Crystal	Space group	Functional	Result
Mg3Zr4	P63/m	r²SCAN	ε1 at 633 nm -0.32; dielectric loss factor ε″ at 633 nm wavelength 22
C16H24CaN6O10S4	No. 2	r2SCAN+rVV10	E_above_hull 191 meV/atom; cohesive energy Ec 4.61 eV/atom; density ρ 1.69 g/cm³
As2CaZn	No. 129	r²SCAN	imaginary dielectric function ε2 (interband only) at 0.5 eV 1.8; imaginary dielectric function ε2 (interband only) at 0.75 eV 16; imaginary dielectric function ε2 (interband only) at 1 eV 4.3; imaginary dielectric function ε2 (interband only) at 1.25 eV 2.3; imaginary dielectric function ε2 (interband only) at 1.5 eV 2.0; imaginary dielectric function ε2 (interband only) at 2 eV 2.0
NaCHN4·H2O	No. 51	r2SCAN+rVV10 shifted to the HSE06 gap	direct absorption edge (α = 1 μm⁻¹) 6.63 eV; calculated optical absorption onset relative to Eg 0.55 eV; direct absorption edge (α = 10 μm⁻¹) 7.00 eV; absorption coefficient at 589 nm from direct transitions 0.00 per μm; photovoltaic efficiency limit of a 0.5 μm film from direct optical transitions 0.0 %